tetragonal NpTe2 (P4/nmm) | r2SCAN+rVV10 | Np atomic magnetic moment μ(Np): 3.88 Bohr magnetons
monoclinic NaCrVSe4 (Pm) | r²SCAN | Cr atomic magnetic moment μ(Cr): 2.82 Bohr magnetons | V atomic magnetic moment μ(V): 1.44 Bohr magnetons
orthorhombic Mo2CrB2 (Immm) | r²SCAN | Cr atomic magnetic moment μ(Cr): 0.13 Bohr magnetons
monoclinic CsNiFe2Cl8 (C2/m) | r2SCAN+U+rVV10 | Ni atomic magnetic moment μ(Ni): -1.65 Bohr magnetons | Fe atomic magnetic moment μ(Fe): 3.70 Bohr magnetons
orthorhombic Sc2TiIn3 (Cmmm) | r²SCAN | Ti atomic magnetic moment μ(Ti): 1.21 Bohr magnetons
tetragonal Y2CoIrB2N2 (P-4m2) | r²SCAN | Co atomic magnetic moment μ(Co): 0.28 Bohr magnetons
monoclinic NbNi2Pt8 (C2/m) | r²SCAN | Nb atomic magnetic moment μ(Nb): -0.07 Bohr magnetons | Ni atomic magnetic moment μ(Ni): 0.97 Bohr magnetons
rhombohedral Rb3Tl3MnCl8 (R-3m) | r2SCAN+U+rVV10 | Mn atomic magnetic moment μ(Mn): 4.54 Bohr magnetons
orthorhombic La2Ni9Al (Cmmm) | r²SCAN | La atomic magnetic moment μ(La): -0.04 Bohr magnetons
tetragonal La2CrRh3As4 (P-4m2) | r²SCAN | La atomic magnetic moment μ(La): 0.03 Bohr magnetons | Cr atomic magnetic moment μ(Cr): 3.20 Bohr magnetons
monoclinic CaCuMnSe3 (P2_1/m) | r²SCAN | Cu atomic magnetic moment μ(Cu): -0.07 Bohr magnetons | Mn atomic magnetic moment μ(Mn): 4.07 Bohr magnetons
monoclinic CsBiCuCl6 (C2) | r2SCAN+U+rVV10 | Cu atomic magnetic moment μ(Cu): 0.61 Bohr magnetons
BaSr2Ca9 (P4/mmm) | r²SCAN | Ba atomic magnetic moment μ(Ba): 0.07 Bohr magnetons | Sr atomic magnetic moment μ(Sr): 0.07 Bohr magnetons
Ti2CoAl3 (P63/mmc) | r²SCAN | Ti atomic magnetic moment μ(Ti): 0.81 Bohr magnetons | Co atomic magnetic moment μ(Co): 0.79 Bohr magnetons | Al atomic magnetic moment μ(Al): -0.03 Bohr magnetons
Mn3O4 (I41/a) | r2SCAN+U | O atomic magnetic moment μ(O): 0.00 Bohr magnetons
Ba2CuTi2F14 (C2/c) | r²SCAN | Cu atomic magnetic moment μ(Cu): 0.74 Bohr magnetons